DFT results

## free-standing ZrO2 slab (parent phase: polar orthorhombic Pca21, orientation: (010), cation layers: 6), polar axis c, with 1 H2O taken up on each face per 27 Å² cell
r2SCAN+rVV10 results
remark: this method missed its lab check; the bare film is only metastable
energy change from the bare film (per H2O taken up, negative if favorable): -1.935 eV

## single Cr atom inserted into an amorphous SiCN:H network with 39 at.% H, charge +1, Fermi level at mid-gap, mean over cells' lowest sites
PBEsol on r2SCAN geometries results
remark: not checked against measurements; the glass is a bond-switching model
solution energy (against bulk Cr): 3.00 eV
solution energy (against a free Cr atom): -1.74 eV

## adsorbed SiF3N(CH3)2 splitting into adsorbed N(CH3)2 and SiF3 on tetragonal MoSi2(110) with Mo/Si termination
RPBE//rev-vdW-DF2 results
remark: DFT didn't follow the whole path
energy of the transition state relative to the gas-phase reactant: 1.00 eV

## clean Ge(001) 2×1, reaction SiH2Br2(g) → SiH2Br* + Br* (dissociative adsorption; the two halves go to facing atoms of two dimer rows) at whichever two nearby dimer atoms give the lowest path (bare Ge and bare Ge), 2.56 nm² cell
RPBE//r2SCAN+rVV10 results
remark: not checked against measurements
adsorption energy before reaction (negative if bound): 0.16 eV
reaction energy (from the separated reactants to the product): -0.54 eV
reaction energy (from the separated reactants to the product, at the best site found): -0.62 eV